Calculated properties

Compound	Symmetry	Theory	Bulk modulus [GPa]	lab value
rhombohedral ordered LiTa<sub>0.5</sub>Nb<sub>0.5</sub>O<sub>3</sub>	R-3, no. 148	DFT (PBEsol)	149	-
rhombohedral PtSi<sub>4</sub>Ti	R-3m, no. 166	PET-OMat-S (machine-learned potential)	121	-
wurtzite BP	P6<sub>3</sub>mc, no. 186	DFT (PBE)	162	BP (F-43m): bulk modulus = 173 GPa
trigonal ordered Zn<sub>0.75</sub>Hg<sub>0.25</sub>S<sub>0.25</sub>Te<sub>0.75</sub>	P3m1, no. 156	Stillinger-Weber (force field)	63	-
monoclinic MgO<sub>6</sub>Zn<sub>5</sub>	Cm, no. 8	MACE-MPA-0 (machine-learned potential)	129	-
tetragonal ordered Na<sub>0.5</sub>Li<sub>0.5</sub>Cl	P4/mmm, no. 123	PET-OMat-S (machine-learned potential)	27	-
trigonal InSScSi	P3m1, no. 156	PBE+D3(BJ)	54	-
cubic CdEuPdZn	F-43m, no. 216	MACE-MPA-0 (machine-learned potential)	52	-
monoclinic Al<sub>6</sub>AsP<sub>5</sub>	Cm, no. 8	PET-OMAD-S (machine-learned potential)	80	-
tetragonal Pb<sub>3</sub>Si	P-4m2, no. 115	PET-OMAD-S (machine-learned potential)	35	-
rhombohedral Fe<sub>3</sub>O<sub>6</sub>Se	R3, no. 146	PET-OMat-S (machine-learned potential)	72	-
monoclinic AlN<sub>3</sub>Sc<sub>2</sub>	C2/m, no. 12	PET-OMat-S (machine-learned potential)	210	-